[HSE06] rhombohedral barium magnesium germanide Ba2Mg3Ge (R-3m, #166) (remark: without LO-TO splitting): ω_max(Γ) = 268 cm⁻¹